amorphous SiO2 with 4.1 OH per 100 Å² of surface, reaction O-H* + HfCp2Cl2 → O-Hf(C5H5)2Cl* + HCl (HfCp2Cl2 = dichlorobis(cyclopentadienyl)hafnium), 1.45 nm² cell, gas at 10 Pa / transition-state theory on optB88-vdW//r2SCAN+rVV10 (remark: r2SCAN+rVV10 missed its lab check on sticking probabilities; a lower path may exist; one patch of a glass that a learned potential made; the adsorbed and transition states count from slightly different forms of the surface; the slab has a lower form) / log10 of the site-normalised net rate (s⁻¹) at 150 °C, parallel reactions not considered 0.0 / log10 of the site-normalised net rate (s⁻¹) at 250 °C, parallel reactions not considered 1.7 / log10 of the site-normalised net rate (s⁻¹) at 350 °C, parallel reactions not considered 1.1 / log10 of the site-normalised net rate (s⁻¹) at 450 °C, parallel reactions not considered 0.5
clean W(110), reaction MoCl5 → MoCl4* + Cl* at a full inhibitor layer of 1,2-ethanedithiol (bound by ethanedithiol → C2H4* + 2 S* + H2; 2.0 per nm²), 1.48 nm² cell, gas at 10 Pa / transition-state theory on rev-vdW-DF2//r2SCAN+rVV10 (remark: not checked against measurements; from a constrained structure, not a true saddle; the inhibitors move aside, over an unknown barrier; with estimated vibrations) / log10 of the site-normalised net rate (s⁻¹) at 250 °C, parallel reactions not considered 4.1 / log10 of the site-normalised net rate (s⁻¹) at 400 °C, parallel reactions not considered 3.7 / log10 of the site-normalised net rate (s⁻¹) at 550 °C, parallel reactions not considered 0.8
beta-Si3N4 (0001) with 6.0 OH and 6.0 NH groups per nm², reaction O-[C4H12NSi]* + Hf(NMe2)4 → O-Hf(NMe2)3* + [C4H12NSi]NMe2 (Hf(NMe2)4 = tetrakis(dimethylamido)hafnium) at a full inhibitor layer of bis(dimethylamino)dimethylsilane (bound by SiMe2(NMe2)2 + H* → SiC4H12N* + C2H7N; 2.0 per nm²), less one molecule per cell,, 1.50 nm² cell, gas at 10 Pa / transition-state theory on optB88-vdW//r2SCAN+rVV10 (remark: not checked against measurements; a structure isn't fully relaxed; an upper limit; from a constrained structure, not a true saddle; the final products' energy is unknown; the slab has a lower form; the true top may be higher; with estimated vibrations) / log10 of the site-normalised net rate (s⁻¹) at 150 °C, parallel reactions not considered -13.3 / log10 of the site-normalised net rate (s⁻¹) at 250 °C, parallel reactions not considered -10.9 / log10 of the site-normalised net rate (s⁻¹) at 350 °C, parallel reactions not considered -9.8
amorphous Al2O3 with 7.2 OH per 100 Å² of surface, reaction MeSO3H → O3SMe* + H* (by O-H scission; MeSO3H = methanesulfonic acid), 1.11 nm² cell, gas at 10 Pa / transition-state theory on r2SCAN+rVV10 (remark: this method missed its lab check on sticking probabilities; no saddle was found; one patch of a glass that a learned potential made; the product can fall back, so it assumes a further step that takes 1 s; the slab has a lower form) / log10 of the site-normalised net rate (s⁻¹) at 150 °C, parallel reactions not considered 4.2 / log10 of the site-normalised net rate (s⁻¹) at 250 °C, parallel reactions not considered 0.9 / log10 of the site-normalised net rate (s⁻¹) at 350 °C, parallel reactions not considered -1.6 / log10 of the site-normalised net rate (s⁻¹) at 450 °C, parallel reactions not considered -3.4
amorphous HfO2 with 6.7 OH per 100 Å² of surface, reaction O-H* + HfCl4 → O-HfCl3* + HCl at a full inhibitor layer of hexanethiol (bound by HexSH + OH* → C6H13S* + H2O; 4.2 per nm²), less one molecule per cell,, 1.19 nm² cell, gas at 10 Pa / transition-state theory on optB88-vdW//r2SCAN+rVV10 (remark: not checked against measurements; a higher saddle may lie on the way; an unconfirmed saddle; one patch of a glass that a learned potential made; the separated products may be too high; with estimated vibrations) / log10 of the site-normalised net rate (s⁻¹) at 150 °C, parallel reactions not considered 4.1 / log10 of the site-normalised net rate (s⁻¹) at 250 °C, parallel reactions not considered 4.1 / log10 of the site-normalised net rate (s⁻¹) at 350 °C, parallel reactions not considered 4.1
clean Ru(0001), reaction CoCp(CO)2 → Co(C5H5)(CO)* + CO* (CoCp(CO)2 = dicarbonyl(cyclopentadienyl)cobalt) at a full inhibitor layer of aniline (bound by aniline → C6H6N* + ½ H2; 1.9 per nm²), less one molecule per cell,, 1.57 nm² cell, gas at 10 Pa / transition-state theory on rev-vdW-DF2//r2SCAN+rVV10 (remark: not checked against measurements; the product can fall back, so it assumes a further step that takes 1 s; with estimated vibrations) / log10 of the site-normalised net rate (s⁻¹) at 150 °C, parallel reactions not considered 3.9 / log10 of the site-normalised net rate (s⁻¹) at 250 °C, parallel reactions not considered 3.3 / log10 of the site-normalised net rate (s⁻¹) at 350 °C, parallel reactions not considered 2.8